Within M06-SX, Zn4Bi2IBr (I-4) is found to have a theoretical minimum direct band gap of 0.872 eV. Within LDA (VWN), Ba$_2$GaNbO$_6$ (Fm$\bar{3}$m, cubic) is found to have a theoretical minimum direct band gap of 3.331 eV. Cd$_4$ZnS$_4$Se (R3m, rhombohedral) (ε$_{biax}$ = +3.6% in the (0001) plane, all other strains zero) was studied in r²SCAN, where its theoretical minimum direct band gap equals 1.329 eV. Within DD-r2SCANH, SnZrSe$_4$ (I$\bar{4}$, tetragonal) (lattice parameters set to SnGeSe$_4$ values) is found to have a theoretical minimum direct band gap of 2.511 eV.